Computed values

r²SCAN run on LiAuH2 (R-3m), uniaxial [0001] strain of -3% finished: average volume per atom = 10.5 Å3/atom
DFT-LDA run on ordered Mg0.5Zn0.5Te (I-42d) finished: frequency of the lowest Γ-point optical mode (negative values denote imaginary frequencies) = 48.48 cm^-1
GGA-PBEsol run on wolframite InTaO4 (P2/c), +6.75% shear strain between [100] and [010] finished: frequency of the lowest Γ-point optical mode (negative values denote imaginary frequencies) = 101.7 cm^-1, relative permittivity εr (electronic contribution, averaged over directions) = 4.922, orientationally averaged refractive index in the long-wavelength limit = 2.219
HSE run on Ni6Ga4AlIn (I4/mmm) finished: calculated bandgap energy = 0.00 eV
PBEsol+DMFT run on TiNbAlC (P63mc) finished: maximum long-time d-shell magnetic moment in the paramagnetic phase = 0.065 Bohr magnetons, largest instantaneous d-shell magnetic moment = 1.692 Bohr magnetons, effective mass enhancement = 1.090
optB88-vdW run on Sc3Te2Se (P-3m1) (remark: without LO-TO splitting) finished: maximum zone-center phonon frequency (no LO-TO splitting) = 232 cm^-1
SCAN run on CdAsP (I2_12_12_1) (remark: doubtful: it includes the strain energy of another functional's geometry) finished: ΔEf = -0.12 eV atom⁻¹
PET-OMat-S (machine-learned potential) run on Mg2ZnO3 (P3m1), at 12 GPa finished: Tr(κL)/3 at 300 K = 30.52 W/m-K, in-plane (⊥ c) lattice thermal conductivity at 300 K = 26.04 W/m-K, phonon thermal conductivity along the c-axis at 300 K = 39.49 W/m-K, Tr(κL)/3 at 300 K with zero isotopic mass variance = 31.99 W/m-K
GGA-PBEsol run on KLiRbIrH6 (F-43m) (remark: without LO-TO splitting) finished: maximum zone-center phonon frequency (no LO-TO splitting) = 2219 cm^-1
DFT-LDA run on ordered In0.25Ga0.25Sc0.5N (R3m) finished: calculated minimum direct band gap = 1.445 eV
GFN1-xTB (tight binding) run on C7Ge4Si (P3m1) (remark: doubtful: the cell is unstable against strain in DFT) finished: stiffness matrix element C11 = 317.3 GPa, stiffness matrix element C12 = 134.9 GPa, stiffness matrix element C13 = 48.93 GPa, stiffness matrix element C33 = 164.8 GPa, stiffness matrix element C44 = -19.03 GPa
PET-OMat-S (machine-learned potential) run on Cu3PTe4 (P-43m) finished: aggregate compressional wave velocity VP = 3.697 km s⁻¹, transverse elastic wave velocity in the polycrystal = 1.786 km s⁻¹, Debye characteristic temperature from elastic data = 201.3 K
GGA-PBEsol run on MgCuP (P6_3mc) finished: hole effective mass (harmonic mean over directions) = 0.201 m₀, Voigt–Reuss–Hill shear modulus = 44.38 GPa, Hill Young's modulus EH = 115.5 GPa, stiffness matrix element C11 = 178.2 GPa, stiffness matrix element C12 = 102.3 GPa
GGA-PBEsol run on BeMgCd2TeSe3 (Cm) finished: aggregate compressional wave velocity VP = 3.953 km s⁻¹, transverse elastic wave velocity in the polycrystal = 1.969 km s⁻¹, Debye characteristic temperature from elastic data = 222.5 K
PET-OMAD-S (machine-learned potential) run on MgTiCu2Ga2 (P-3m1) (remark: without LO-TO splitting) finished: maximum zone-center phonon frequency (no LO-TO splitting) = 295 cm^-1
AM05 run on SrCuGe (I41md) finished: calculated bandgap energy = 0.00 eV